| Compound | Symmetry | Method | Result |
|---|---|---|---|
| Zn2MgP2 | P-3m1 | HLE17 | harmonic mean of the directional hole effective masses 0.351 mₑ |
| HgCs2Te2 | I4/mmm | rMGGAC | harmonic mean of the directional hole effective masses 1.229 mₑ; median optical transition energy E_med 5.749 eV |
| Mg3Cd4Se2Te5 | R3m | AM05 | harmonic mean of the directional hole effective masses 0.303 mₑ |
| Pb2AlTaO6 | Pmm2 | r²SCAN | harmonic mean of the directional hole effective masses 0.508 mₑ |
| Ga6As5Sb | Pmm2 | r²SCAN | harmonic mean of the directional hole effective masses 0.114 mₑ |
| Zn4Mg2S3Te3 | P3m1 | SG4 | harmonic mean of the directional hole effective masses 0.342 mₑ; G_H 18.62 GPa; VRH Young's modulus 50.11 GPa; C11 82.79 GPa; C12 41.16 GPa |
| Ba2Se5S | C2 | r2SCAN+D3(BJ) | harmonic mean of the directional hole effective masses 0.670 mₑ |
| MgCr2SnO6 | R3 | HISS | harmonic mean of the directional hole effective masses 2.419 mₑ; maximum local spin moment 2.635 μ_B |